{"compound": "Ga2Al3As3Sb2(100) surface", "space_group": "Imm2, no. 44", "system": "6.2 Å thick", "method": "DFT (PBEsol)", "surface energy [J/m2]": 0.71}
{"compound": "MnPd14Ag", "space_group": "P4/mmm, no. 123", "system": "V(Pd)⁰ defect (site 1 of 5), supercell of 32 atoms", "method": "r2SCAN+rVV10", "density of states within about 0.4 eV of the Fermi level [states/eV per atom]": 1.122, "spin polarisation near the Fermi level [%]": -16.35, "net spin moment of the cell [μB]": 16.48, "largest spin moment on one atom [μB]": 4.306}
{"compound": "AgZnGaTe3(010) surface", "space_group": "Cm, no. 8", "system": "8.7 Å thick", "method": "DFT (r2SCAN)", "surface energy [J/m2]": 0.26}
{"compound": "FeCo2B4", "space_group": "Immm", "method": "DFT (r2SCAN)", "density of states within about 0.4 eV of the Fermi level [states/eV per atom]": 0.350, "spin polarisation near the Fermi level [%]": 10.78, "largest spin moment on one atom [μB]": 2.100}
{"compound": "SrPtGa3", "space_group": "I4mm, no. 107", "system": "Au(Pt) defect, 1/5 substitution", "method": "DFT (r2SCAN)", "substitution energy [eV]": 0.79}
{"compound": "Sr2CaPdAl3Ge2", "space_group": "Amm2, no. 38", "method": "hybrid DFT (HSE06)", "longitudinal speed of sound in a polycrystal [km/s]": 5.053, "transverse speed of sound in a polycrystal [km/s]": 3.037, "elastic Debye temperature [K]": 355.9}
{"compound": "Hf3Co2Zn3", "space_group": "P31m, no. 157", "system": "N(i)⁰ defect, supercell of 24 atoms", "method": "hybrid DFT (HSE06)", "density of states within about 0.4 eV of the Fermi level [states/eV per atom]": 0.471}
{"compound": "FeVO4", "space_group": "Pnc2", "system": "Pb substituting for Fe, 1 in 4", "method": "N12", "remark": "not the ground state; doubtful: it includes the strain energy of another functional's geometry", "substitution energy [eV]": 0.34}
{"compound": "Cd5Zn3S6Te2", "space_group": "R3m", "system": "neutral Te vacancy (site 1 of 2), 48-atom cell, from the pure elements", "method": "MACE-MPA-0 (machine-learned potential)", "formation energy [eV]": 0.37}
{"compound": "KFeAgF6(100) surface", "space_group": "C2, no. 5", "system": "8.8 Å thick", "method": "DFT (r2SCAN)", "largest spin moment on one atom [μB]": 4.045}
{"compound": "Cu2ZnAlTe4", "space_group": "I-42m", "system": "neutral Al-on-Cu antisite, 32-atom cell", "method": "HISS", "density of states within about 0.4 eV of the Fermi level [states/eV per atom]": 0.254}
{"compound": "NiF3(11-20) surface", "space_group": "R-3, no. 148", "system": "7.2 Å thick", "method": "HISS", "remark": "doubtful: the result may owe much to the strain of another method's geometry", "calculated band gap [eV]": 2.92}
{"compound": "Ta2Co3", "space_group": "Fdd2", "method": "PET-OMat-S (machine-learned potential)", "bulk modulus [GPa]": 220}
{"compound": "MnFe2Co2", "space_group": "P3m1, no. 156", "method": "MEAM (force field)", "shear modulus (Hill average) [GPa]": 58.62, "Young's modulus (Hill average) [GPa]": 158.9, "elastic constant C11 [GPa]": 264.6, "elastic constant C12 [GPa]": 147.5, "elastic constant C13 [GPa]": 130.1, "elastic constant C33 [GPa]": 308.2}
{"compound": "VSn2", "space_group": "P6422", "system": "(0001) surface, 4.9 Å film", "method": "DFT (PBEsol)", "density of states within about 0.2 eV of the Fermi level [states/eV per atom]": 1.113, "spin polarisation near the Fermi level [%]": 39.48, "largest spin moment on one atom [μB]": 2.456}
{"compound": "BaLaNO(100) surface", "space_group": "Pca2_1, no. 29", "system": "7.4 Å thick", "method": "DFT (PBEsol)", "electron affinity [eV]": 1.28}
{"compound": "Y3Al3In2N8", "space_group": "P2/m, no. 10", "method": "DFT (r2SCAN)", "formation energy [eV/atom]": -1.07}
{"compound": "MnSe", "space_group": "Amm2, no. 38", "method": "DFT (r2SCAN)", "largest spin moment on one atom [μB]": 4.360}
{"compound": "MgCu4In", "space_group": "F-43m, no. 216", "system": "Au(Cu) defect, 1/16 substitution", "method": "DFT (r2SCAN)", "density of states within about 0.4 eV of the Fermi level [states/eV per atom]": 0.379}
{"compound": "MgZrPd2", "system": "(110) film, about 9 Å thick", "method": "optB86b-vdW", "work function [eV]": 4.07}
{"compound": "NbMo2(001) surface", "space_group": "I4/mmm, no. 139", "system": "9.5 Å thick", "method": "DFT (r2SCAN)", "surface energy [J/m2]": 3.97}
{"compound": "Hf4SbAs", "space_group": "Cmcm, no. 63", "method": "SG4", "remark": "doubtful: it includes the strain energy of another functional's geometry", "energy of mixing from Hf2As and Hf2Sb in the I4/mmm structure [meV/atom]": 36.78}
{"compound": "Sc2CoSi2(010) surface", "space_group": "C2/m, no. 12", "system": "7.8 Å thick", "method": "DFT (r2SCAN)", "density of states within about 0.2 eV of the Fermi level [states/eV per atom]": 0.802}
{"compound": "Mg2Pb5S5Se2", "space_group": "Cm, no. 8", "system": "P(S) defect (site 5 of 5), 1/15 substitution", "method": "hybrid DFT (HSE06)", "remark": "doubtful: it includes the strain energy of another functional's geometry", "substitution energy [eV]": 2.30}